DFT results

Cd2SnO4 in Pbam, (010) surface, 14.9 Å film
functional: HSE06@PBE
electron affinity χ: 5.22 eV